Computed values

compound & system & method & remark & grafting energy per molecule from the vapour onto the ungrafted surface (favourable when negative) [eV] \\
\hline
bare anatase TiO2(101) & ordered monolayer of the sulfonic acid C12H26O3S (R-SO3H → RSO3* + H*, R = dodecyl, H* on a surface anion), 2.58 molecules per nm², 1 per cell & optB88-vdW on rev-vdW-DF2 geometries & not checked against measurements & -3.33 \\